{"formula": "aqueous cleavage of the Si-C bond of SiF3-CH2SiH3 (a cluster model of SiC or SiCO) by HF with H3O⁺", "case": "3 further explicit waters, etchant at 1 mol/L, its parts already together, associative path", "xc": "LC-ωPBE-D3(BJ)/SMD//B3LYP-D4", "remark": "this method missed its lab check", "Gibbs free energy of association of the separated reactants into the reactant complex at 25 °C [kJ mol⁻¹]": 30.1, "Gibbs free energy difference ΔG at 25 °C of transition state 1 (Si-F formation accompanied by H transfer) with respect to the sum of the isolated reactants [kJ mol⁻¹]": 52.1, "ΔG(INT) vs. separated reactants (adduct, 25 °C) [kJ mol⁻¹]": 43.5, "Gibbs energy of the Si–C cleavage/H-transfer transition state (TS2) at 25 °C measured from the reactants at infinite separation [kJ mol⁻¹]": 153.6, "Gibbs free energy change from the separated reactants to the product complex at 25 °C [kJ mol⁻¹]": -33.3}
{"formula": "aqueous H3PO4/H3O⁺ scission of the Si-O bond of Si(OH)2-O within the cyclic cluster Si(OH)2O(SiH2O)4, a SiO2 model", "case": "3 further explicit waters, etchant at 1 mol/L, its parts already together, associative path", "xc": "r2SCAN-D4/SMD//B3LYP-D4", "remark": "this method missed its lab check", "Gibbs free energy of association of the separated reactants into the reactant complex at 25 °C [kJ mol⁻¹]": 19.2, "ΔG‡(TS1) vs. separated reactants (Si–O formation, 25 °C) [kJ mol⁻¹]": 64.2, "G(first intermediate, adduct) − G(separated reactants) at 25 °C [kJ mol⁻¹]": 48.7, "ΔG of TS2 vs. separated reactants (H transfer, 25 °C) [kJ mol⁻¹]": 56.5, "Gibbs free energy of the second intermediate (adduct) relative to the separated reactants at 25 °C [kJ mol⁻¹]": 60.4, "Gibbs free energy change from the separated reactants to the product complex at 25 °C [kJ mol⁻¹]": 31.0}
{"formula": "breaking of the Si-O bond in a cluster model of SiO2, Si(OH)3-OSiH3, on reaction with OH⁻ in the aqueous phase", "case": "6 further explicit waters, etchant at 1 mol/L, associative path", "xc": "ωB97M-V/SMD//B3LYP-D4", "remark": "this method missed its lab check", "Gibbs free energy of association of the separated reactants into the reactant complex at 25 °C [kJ mol⁻¹]": -19.9, "Gibbs free energy difference ΔG at 25 °C of transition state 1 (Si-O formation accompanied by H transfer) with respect to the sum of the isolated reactants [kJ mol⁻¹]": 36.0, "ΔG(INT) vs. separated reactants (adduct, 25 °C) [kJ mol⁻¹]": 0.7, "ΔG_TS2 relative to the free reactants (Si-O breaking, T = 25 °C) [kJ mol⁻¹]": 23.6, "Gibbs free energy change from the separated reactants to the product complex at 25 °C [kJ mol⁻¹]": -18.1}
{"formula": "neutral aqueous hydrolysis of ZrF3–OZr(OH)3 (a cluster mimicking ZrO2) at the Zr–O bond", "case": "3 further explicit waters, in pure water, hydrolysis", "xc": "ωB97M-V/C-PCM//B3LYP-D4", "remark": "this method missed its lab check; includes the metal's uptake of water; the metal may hold too few waters; forms with a further bridge, which can be much lower, were left out", "Gibbs free energy of association of the separated reactants into the reactant complex at 25 °C [kJ mol⁻¹]": -160.6, "Gibbs free energy of activation for Zr–O bond cleavage at 25 °C relative to the separated reactants [kJ mol⁻¹]": -99.0}